Computed values

MACE-MPA-0 (machine-learned potential) gives a (010)-oriented orthorhombic Ba$_{3}$Au$_{3}$Ag$_{2}$ surface (Cmcm, orthorhombic) (11.6 Å thick) a specific surface energy of 0.37 J/m². MEAM (force field) predicts that a (100)-oriented tetragonal MnFe$_{2}$Ni surface (I4/mmm, tetragonal) (5.2 Å thick) has a specific surface energy of 2.08 J/m². SCAN+rVV10 gives the (100) surface of NbMoGe4 (C2/m) (12.5 Å film) (remark: doubtful: it includes the strain energy of another functional's geometry) a specific surface energy of 1.67 J/m². MEAM (force field) gives a (001)-oriented tetragonal Fe$_{2}$Al$_{3}$ surface (I4/mmm, tetragonal) (21.4 Å thick) a specific surface energy of 1.31 J/m². PBEsol predicts that a (100)-oriented tetragonal Pd$_{7}$SnGe$_{2}$ surface (I4/mmm, tetragonal) (6.0 Å thick) has a specific surface energy of 1.41 J/m². HSE06 predicts that the (100) surface of V2In (I4/mmm) (6.3 Å film) (remark: doubtful: it includes the strain energy of another functional's geometry) has a specific surface energy of 2.18 J/m². r²SCAN predicts that the (001) facet of monoclinic yttrium pentaphosphide (YP$_{5}$) (P2$_{1}$/m, monoclinic) (5.2 Å thick) has a specific surface energy of 1.02 J/m². HSE06 gives a (100)-oriented orthorhombic Rb$_{2}$AgNbS$_{4}$ surface (Fddd, orthorhombic) (5.8 Å thick) (remark: doubtful: it includes the strain energy of another functional's geometry) a specific surface energy of 0.88 J/m². sX-LDA predicts that the (11-20) surface of LiAuH2 (R-3m) (11.0 Å film) (remark: doubtful: it includes the strain energy of another functional's geometry) has a specific surface energy of 0.37 J/m². PBEsol predicts that a (110)-oriented tetragonal ordered Ta$_{1.5}$Nb$_{0.5}$Mo surface (P4/mmm, tetragonal) (4.5 Å thick) has a specific surface energy of 2.81 J/m². MEAM (force field) predicts that a (11$\bar{2}$0)-oriented rhombohedral Co$_{5}$Cu$_{2}$ surface (R$\bar{3}$m, rhombohedral) (3.7 Å thick) has a specific surface energy of 1.93 J/m². HSE06 gives a (101)-oriented tetragonal VW$_{4}$Si$_{3}$ surface (I4/mcm, tetragonal) (10.7 Å thick) (remark: doubtful: it includes the strain energy of another functional's geometry) a specific surface energy of 2.64 J/m². HSE12+SOC predicts that a (110)-oriented tetragonal TiNi$_{2}$Ga surface (P4/mmm, tetragonal) (6.4 Å thick) (remark: doubtful: it includes the strain energy of another functional's geometry) has a specific surface energy of 1.56 J/m². r²SCAN predicts that a (110)-oriented tetragonal Ti$_{5}$CrRh$_{4}$ surface (P4/mmm, tetragonal) (4.2 Å thick) has a specific surface energy of 2.06 J/m². MACE-MPA-0 (machine-learned potential) predicts that a (101)-oriented tetragonal Ta$_{3}$Mo$_{2}$Rh surface (P4/mmm, tetragonal) (9.1 Å thick) has a specific surface energy of 2.90 J/m². HSE06 gives a (010)-oriented monoclinic Sc$_{4}$BBrCl$_{4}$ surface (C2/m, monoclinic) (5.3 Å thick) (remark: doubtful: it includes the strain energy of another functional's geometry) a specific surface energy of 0.96 J/m². MACE-MPA-0 (machine-learned potential) gives the (100) surface of ZrNbNO3 (P21) (14.9 Å film) a specific surface energy of 1.20 J/m². r²SCAN gives a (110)-oriented tetragonal SnMoO$_{4}$ surface (I4$_{1}$md, tetragonal) (4.7 Å thick) (remark: not the ground state; doubtful: it includes the strain energy of another functional's geometry) a specific surface energy of 0.61 J/m². LDA predicts that the (100) surface of ScInN2 (Pmma) (11.3 Å film) (remark: doubtful: it includes the strain energy of another functional's geometry) has a specific surface energy of 2.30 J/m². r²SCAN gives a (010)-oriented orthorhombic Ti$_{2}$Ta$_{2}$Zn surface (Fmmm, orthorhombic) (4.3 Å thick) a specific surface energy of 2.01 J/m². BLYP gives a (110)-oriented cubic ScIrCoGa surface (F$\bar{4}$3m, cubic) (12.9 Å thick) (remark: doubtful: it includes the strain energy of another functional's geometry) a specific surface energy of 1.05 J/m². HSE06 predicts that a (11$\bar{2}$0)-oriented hexagonal Sc$_{2}$SbTe surface (P6$_{3}$/mmc, hexagonal) (10.2 Å thick) (remark: doubtful: it includes the strain energy of another functional's geometry) has a specific surface energy of 0.91 J/m². HSE06 predicts that the (110) surface of V4Cr5 (I4/mmm) (12.2 Å film) (remark: doubtful: it includes the strain energy of another functional's geometry) has a specific surface energy of 3.18 J/m². HSE06 gives the (100) surface of Au4InSnSb2 (I4/mmm) (11.3 Å film) (remark: doubtful: it includes the strain energy of another functional's geometry) a specific surface energy of 0.33 J/m². r²SCAN gives the (010) surface of Pb3CdSeTe3 (Amm2) (17.6 Å film) a specific surface energy of 0.36 J/m². PBEsol gives a (11$\bar{2}$0)-oriented hexagonal Hf$_{4}$C$_{2}$AsTe surface (P$\bar{6}$m2, hexagonal) (6.9 Å thick) a specific surface energy of 2.11 J/m². optB88-vdW predicts that a (100)-oriented tetragonal MgTi$_{2}$Pt$_{2}$ surface (P4/mbm, tetragonal) (7.5 Å thick) (remark: doubtful: it includes the strain energy of another functional's geometry) has a specific surface energy of 2.24 J/m². EAM (force field) predicts that a (100)-oriented tetragonal CoPt$_{2}$ surface (I4/mmm, tetragonal) (4.0 Å thick) has a specific surface energy of 2.73 J/m². PBEsol gives a (010)-oriented monoclinic SrAgBiSe$_{3}$ surface (P2$_{1}$/m, monoclinic) (6.3 Å thick) a specific surface energy of 0.62 J/m². SevenNet-l3i5 (machine-learned potential) predicts that a (001)-oriented tetragonal LiUN$_{2}$ surface (I4$_{1}$/amd, tetragonal) (5.5 Å thick) has a specific surface energy of 0.61 J/m². LDA gives the (010) surface of FeAsTe (P21/c) (6.0 Å film) (remark: doubtful: it includes the strain energy of another functional's geometry) a specific surface energy of 1.45 J/m². r2SCAN+D3(BJ) predicts that a (100)-oriented tetragonal Zn$_{7}$Al surface (I4/mmm, tetragonal) (3.9 Å thick) has a specific surface energy of 1.29 J/m².